Calculated properties

r²SCAN predicts that the (110) tetragonal NiMoTi2 surface in P4/mmm (8.7 Å thick layer) has a density of states within about 0.2 eV of the Fermi energy of 0.984 states/eV per atom.
GGA-PBEsol gives monoclinic SrGeSe3 in C2/m (remark: without LO-TO splitting) a maximum zone-center phonon frequency (no LO-TO splitting) of 301 1/cm.
vdW-DF2 predicts that Ta2Ni3Rh in Amm2 has a cell volume per atom of 15 A^3/atom.
HSE predicts that the (100) tetragonal Mo4Zr surface in I4/m (7.2 Å thick layer) has a vacuum work function of 4.4 eV.
r²SCAN predicts that monoclinic K2RbFrBr2Cl2 in P2/m (remark: doubtful) has a hole eff. mass (directional harmonic avg.) of 1.684 m_e.
MS-B86bl predicts that a sheet of triclinic PdTi2S6 in P-1 (1-layer) has a theoretical min. direct gap of 0.676 eV.
GGA-PBEsol gives the (100) tetragonal AlGa3Ca surface in I4mm (6.5 Å thick layer) a surface energy per unit area of 0.8 J/m2.
LDA gives the (100) surface of CaPtZnAl2 in I4mm (8.2 Å film) a vacuum work function of 3.7 eV.